Simulation summary

We ran r2SCAN on Ni₂₇CdSi₂₆ (#221) and found that its average volume per atom is 11 Å^3/atom.
When Ni₆InTe₂ (#107) is calculated with PBEsol, the average volume per atom is 15 Å^3/atom.
We ran r2SCAN on Li2MnN2 (Ibam) and found that its average volume per atom is 10 Å^3/atom.
When Ba2Pt4Ge5 (Cmcm) is calculated with r2SCAN, the average volume per atom is 22 Å^3/atom.
We ran r2SCAN on ScRh₄In₃ (#229) and found that its average volume per atom is 16 Å^3/atom.
We ran r²SCAN+D4 on Y₂N (#164) (NM calculation) and found that its average volume per atom is 21 Å^3/atom.
We ran r²SCAN+rVV10 on Cu₂CdGeTe₂S₂ (#42) and found that its average volume per atom is 24 Å^3/atom.
When Zr₂Ti₂C₃ (#166) is calculated with r2SCAN, the average volume per atom is 13 Å^3/atom.